{"compound": "wurtzite AlN", "space_group": "P63mc", "system": "Si on Al's site next to Ti on Al's site, charge 0, spin 1, about C1 symmetry, nucleus: Al with 4 N at 1.83 to 1.91 Å, 3.14 Å from the atom with the most spin", "method": "r2SCAN on HSE06 geometries", "remark": "the isotropic part lacks core polarization", "²⁷Al Fermi contact coupling A_iso [MHz]": 8.18, "²⁷Al dipolar hyperfine coupling b (A_∥ = a_iso + 2b) [MHz]": 0.64}
{"compound": "α-cristobalite SiO2(101) with 4.9 single silanols per nm²", "system": "reaction O-SiH2(NHtBu)* + NH3 → O-SiH(NH2)(NHtBu)* + H2 (co-reactant's ligand exchange; following O-H* + SiH2(NHtBu)2 → O-SiH2(NHtBu)* + tBuNH2; the grafted Si is bonded to one O of the surface), 1.63 nm² cell", "method": "HSE06-D3(BJ)//r2SCAN+rVV10 with a ωB97M-V cluster correction", "remark": "r2SCAN+rVV10 missed its lab check on barriers; a higher saddle may lie on the way", "intrinsic activation energy (adsorbed state to transition state) [eV]": 1.76, "energy of the transition state with respect to the infinitely separated reactants [eV]": 1.07}
{"compound": "amorphous oxide of Ga and Zn in the atomic ratio 1:1", "system": "O atom (of a hydroxyl; neighbours Zn at 1.91 Å (which has 4 O), Zn at 1.99 Å (4 O), Ga at 2.35 Å (5 O); H at 0.993 Å; 0.99 Å from the defect) at interstitial H (charge +1; as a hydroxyl; nearest metals Zn at 2.2 Å, Zn at 2.5 Å, Ga at 2.7 Å, Zn at 2.7 Å and Ga at 2.8 Å), spectral broadening 1 eV, measured ZnO peak used as the energy calibration standard", "method": "LAK with a full core hole on r2SCAN geometries", "remark": "such values missed their lab check; a learned potential made the glass; includes a lasting rearrangement of the glass", "rising-edge energy at 0.25 Mb in the O K-edge absorption spectrum [eV]": 533.45, "center of gravity of the O K-edge absorption from 528 to 548 eV [eV]": 539.59, "position of the 1st of 2 absorption peaks at the O K edge [eV]": 535.3, "energy position of oxygen K-edge XANES peak 2 of 2 [eV]": 540.3}
{"compound": "clean α-Al2O3(1-102) surface", "system": "ordered monolayer of the phosphonic acid C12H27O3P (R-PO(OH)2 → RPO3H* + H*, R = dodecyl, H* on a surface anion)", "method": "optB88-vdW on rev-vdW-DF2 geometries", "remark": "this kind of calculation missed its lab check; at one density or more, protons moved, so the layer isn't quite the equation's product", "coverage Γ with the lowest energy per adsorbed molecule (2.74 or 4.11) [molecules/nm²]": 4.11}
{"compound": "layered hexagonal (held flat) AlN with Si on 6.25% of the cation sites and compensating vacancies on 2.08% of the cation sites", "system": "clamped to the wurtzite phase's (0001) plane at +1% biaxial strain, one quasi-random Al44Si3N48 cell", "method": "LDA", "remark": "not checked against measurements", "ΔE vs. wurtzite film [meV per formula unit]": 305.6}
{"compound": "non-crystalline InGaZnO4 formed by cooling at 3 kelvin per picosecond", "system": "O atom (bonded to 2 In and 1 Zn at 1.87 to 2.10 Å), quenched sample no. 6, free of defects", "method": "HSE06 on r2SCAN geometries", "remark": "such values missed their lab check; a learned potential made the glass", "C_Q (e²qQ/h) of ¹⁷O [MHz]": 3.77}
{"compound": "amorphous oxide of In and Ga in the atomic ratio 1:5", "system": "O atom (bonded to 3 Ga at 1.84 to 1.89 Å) (the lower in coupling of 2 such), quenched sample no. 8, free of defects", "method": "r2SCAN", "remark": "such values missed their lab check; a learned potential made the glass", "C_Q (e²qQ/h) of ¹⁷O [MHz]": 4.54, "EFG asymmetry parameter η": 0.12}
{"compound": "Ga-site vacancy close to the Al2SiO5/GaN(0001) interface", "system": "6.1 Å into GaN from interface 1, Ga-polarity (0001) face of GaN touching Al2SiO5, 4 bonds to N", "method": "HSE06", "remark": "one site in one model; a broken-symmetry spin state", "integrated spin density in charge state +1 [μ_B]": 0.00, "minimum N–N distance across the vacancy (q = +1) [Å]": 3.56, "largest local magnetic moment by Hirshfeld analysis, on N, charge state +1 [μ_B]": 0.76}
{"compound": "wurtzite GaN", "space_group": "P63mc", "system": "Al on Ga's site next to Mg on Ga's site, charge 0, spin 1/2, about C1 symmetry, nucleus: Mg with 4 N at 2.04 to 2.05 Å, part of the defect, 2.05 Å from the atom with the most spin", "method": "r2SCAN on HSE06 geometries", "remark": "may not be the lowest state of this charge; not fully relaxed; the cell is far too small for this state", "magnesium-25 quadrupole coupling constant eQV_zz/h [MHz]": -1.01, "integrated spin magnetization in the atom's Voronoi volume [electrons]": 0.001}
{"compound": "clean GaAs(110)", "system": "reaction Ga(CH3)3(g) → Ga(CH3)2* + CH3* (dissociative adsorption; Ga(CH3)2 goes to the Bi atom and CH3 to the Ga atom) at two bonded surface atoms (bare Ga and bare Bi), 1.35 nm² cell", "method": "HSE06-D3(BJ)//r2SCAN+rVV10", "remark": "not checked against measurements", "adsorption energy of the reactant before it reacts (negative values mean binding) [eV]": -0.73, "overall reaction energy, from the separated reactants to the product [eV]": -1.31}
{"compound": "isolated tantalum adatom on the (110) surface of molybdenum subjected to 1.5% tensile biaxial strain", "method": "transition-state theory on PBEsol with r2SCAN+rVV10's prefactor", "remark": "not checked against measurements", "hopping rate per path in the easiest direction at 25 °C [s⁻¹]": 500, "hopping rate per path in the easiest direction at 100 °C [s⁻¹]": 39000, "hopping rate per path in the easiest direction at 250 °C [s⁻¹]": 5.6e+06, "hopping rate per path in the easiest direction at 400 °C [s⁻¹]": 8.9e+07}
{"compound": "cation-deficient wurtzite Al0.75Sc0.25N with 2.08% of cation sites vacant to compensate O on 6.25% of anion sites", "system": "film orientation (0001), 0% biaxial strain, single quasi-random Al35Sc12N45O3 supercell, lowest unconstrained path located for switching 48 formula units", "method": "r2SCAN+rVV10", "remark": "not checked against measurements", "ferroelectric switching barrier [meV per formula unit]": 72.3}